Calculated properties

trigonal Na2 O6 Pd1 Te1 (P-31c); r2SCAN; hole effective mass in the ab plane: 4.3 m_0; hole effective mass along the c axis: 12 m_0
orthorhombic Mn1 Rb1 Sc1 Te3 (Cmcm); r²SCAN+rVV10; hole effective mass along a: 0.30 m_0; hole effective mass along the c axis: 1.4 m_0; b-axis hole effective mass: 3.4 m_0
hexagonal F1 Se1 Y1 (P6_3/mmc); r2SCAN; hole effective mass in the ab plane: 0.55 m_0; hole effective mass along the c axis: 2.1 m_0
rhombohedral P2 S6 Sn2 (R-3); r²SCAN+rVV10; hole effective mass in the ab plane: 0.71 m_0; hole effective mass along the c axis: 1.1 m_0
orthorhombic Be1 H4 Rb2 (Pnma); r2SCAN; hole effective mass along a: 1.9 m_0; hole effective mass along the c axis: 6.0 m_0; b-axis hole effective mass: 11 m_0
trigonal Ga3 Ge2 Nb1 O14 Sr3 (P321); r2SCAN; hole effective mass in the ab plane: 17 m_0; hole effective mass along the c axis: 2.1 m_0
monoclinic O13 P3 V3 Zn1 (P2_1/m); r²SCAN+U; b-axis hole effective mass: 2.1 m_0; mh* along [101]: 39 m_0
C10H8N14Zn (P-1); r²SCAN+rVV10; m* of holes at 2° from the a-axis: 9.0 m_0
monoclinic P7 Pb1 (P2_1/c); r2SCAN; b-axis hole effective mass: 0.24 m_0; m* of holes at 14° from the a-axis: 0.74 m_0; hole mass 14° off the ab-plane normal: 2.7 m_0
rhombohedral Ag1 As1 Ni2 O6 (R3); r²SCAN+U; hole effective mass in the ab plane: 8.6 m_0; hole effective mass along the c axis: 8.6 m_0
tetragonal Br2 Ca3 Fe2 O5 (I4/mmm); r²SCAN+U+rVV10; hole effective mass in the ab plane: 0.73 m_0
monoclinic C4H10Hg2O6P2 (P2_1/c); r²SCAN+rVV10; b-axis hole effective mass: 2.7 m_0; hole mass 2° off the ab-plane normal: 8.8 m_0
Pb2MgUO6 (P21/c); r2SCAN; hole mass 3° off the ab-plane normal: 1.1 m_0; effective mass of holes in the plane normal to that direction: 0.67 m_0
monoclinic Al1 O3 Rb3 (C2/m); r2SCAN; hole mass 23° off the ab-plane normal: 8.4 m_0; m* of holes at 23° from the a-axis: 11 m_0; b-axis hole effective mass: 16 m_0
C10H12CuN2O8S2 (P21/c); r²SCAN+rVV10; hole effective mass along the c axis: 3.8 m_0; b-axis hole effective mass: 26 m_0
monoclinic Ba1 Cr4 La4 O15 Ti1 (C2/c); r²SCAN+U; effective hole mass along a direction tilted 3° from the normal to the b–c plane: 4.1 m_0; mh at 3° to [001]: 11 m_0